Calculated properties

YAlCO in R-3m, No. 166 by GGA-PBEsol => compression modulus 163 GPa
SrAg₂SiO₃Se in P1, No. 1 by MACE-MPA-0+D3(BJ) (machine-learned potential) => compression modulus 54 GPa
La5LuAs6 in C2/m by SevenNet-0 (machine-learned potential) => compression modulus 64 GPa
LuAl₂GaN₄ in Cmmm, No. 65 by SevenNet-l3i5 (machine-learned potential) => compression modulus 208 GPa
Ag₃BiSe₄ in Pc, No. 7 by MACE-MPA-0 (machine-learned potential) => compression modulus 38 GPa
Co₃Sb in Pm-3m, No. 221 by vdW-DF-cx => compression modulus 212 GPa
Y₂S₃ (yttrium sesquisulfide) in P-3m1, No. 164 by HSE => compression modulus 72 GPa
Cd3S2Se in C2/c by PET-OMAD-S (machine-learned potential) => compression modulus 72 GPa
LuGaB₂O₆ in R-3, No. 148 by SevenNet-0 (machine-learned potential) => compression modulus 156 GPa
Ga₅P₂AsSb₂ in I-4m2, No. 119, in the unit cell of In₅P₂AsSb₂ by PET-OMAD-S+D3(BJ) (machine-learned potential) => compression modulus 22 GPa
Ag₃Ga in Pm-3m, No. 221 by r²SCAN => compression modulus 98 GPa
Sr₆CSeCl₆ in P4/mmm, No. 123 by GAM => compression modulus 32 GPa
TlYbBr₃ in Pm-3m, No. 221, in the unit cell of CsYbBr₃ by r²SCAN => compression modulus 22 GPa
Fe₆AlSi in P-6m2, No. 187 by PET-OMat-S (machine-learned potential) => compression modulus 152 GPa
CaLaRh₄Ge₄ in P4/mmm, No. 123 by GGA-PBEsol => compression modulus 124 GPa
LaYBiO2 in P4/mmm by MACE-MPA-0 (machine-learned potential) => compression modulus 68 GPa
CdHf₂Mo in P4/mmm, No. 123 by GGA-PBEsol => compression modulus 127 GPa
Fe₂CoPtNi₂ in P4mm, No. 99 by GGA-PBEsol => compression modulus 224 GPa
HfAg3 in Pm-3m by SevenNet-0 (machine-learned potential) => compression modulus 103 GPa
TiNi2 in Immm by MEAM (force field) (remark: doubtful: it relaxed to a cell whose proportions differ from the given one's by over 8%) => compression modulus 137 GPa
Pb4CaO5 in I4/m by GGA-PBEsol => compression modulus 45 GPa
Cs₂LiSbCl₆ in Fm-3m, No. 225 by r²SCAN => compression modulus 24 GPa
RbPtO6I in P312, on the lattice of KPtO6I by MACE-MPA-0 (machine-learned potential) => compression modulus 58 GPa
SnSi₅ in R32, No. 155, in the unit cell of GeSi₅ by r²SCAN => compression modulus 112 GPa